{"formula": "Au4Bi3Sb", "sg": "Pm-3m", "xc": "r2SCAN+rVV10", "mean Bader charge (Au) [e]": -0.60, "mean Bader charge (Bi) [e]": 0.63, "mean Bader charge (Sb) [e]": 0.49}
{"formula": "NaCa6TiSi4O16(O2)", "sg": "P-1", "xc": "r2SCAN meta-GGA", "mean Bader charge (Na) [e]": 0.89, "mean Bader charge (Ca) [e]": 1.62, "mean Bader charge (Ti) [e]": 2.39, "mean Bader charge (Si) [e]": 3.31, "mean Bader charge (O) [e]": -1.46}
{"formula": "BaPd3Ag9", "sg": "C2/m", "xc": "r2SCAN meta-GGA", "mean Bader charge (Ba) [e]": 1.33, "mean Bader charge (Pd) [e]": -0.34, "mean Bader charge (Ag) [e]": -0.03}
{"formula": "Li3Ba2HgSb4", "sg": "P-4m2", "xc": "r2SCAN+rVV10", "mean Bader charge (Li) [e]": 0.86, "mean Bader charge (Ba) [e]": 1.30, "mean Bader charge (Hg) [e]": -0.34, "mean Bader charge (Sb) [e]": -1.21}
{"formula": "La6In5Sn", "sg": "Immm", "xc": "r2SCAN meta-GGA", "mean Bader charge (La) [e]": 1.20, "mean Bader charge (In) [e]": -1.14, "mean Bader charge (Sn) [e]": -1.50}
{"formula": "Na3TiF6", "sg": "P21/c", "xc": "r2SCAN+U", "mean Bader charge (Na) [e]": 0.91, "mean Bader charge (Ti) [e]": 2.19, "mean Bader charge (F) [e]": -0.82}
{"formula": "LiGe2MoO6", "sg": "C2/c", "xc": "r2SCAN+U", "mean Bader charge (Li) [e]": 0.92, "mean Bader charge (Ge) [e]": 2.48, "mean Bader charge (Mo) [e]": 2.01, "mean Bader charge (O) [e]": -1.31}
{"formula": "La3Mg2", "sg": "I4/mmm", "xc": "r2SCAN meta-GGA", "mean Bader charge (La) [e]": 0.45, "mean Bader charge (Mg) [e]": -0.68}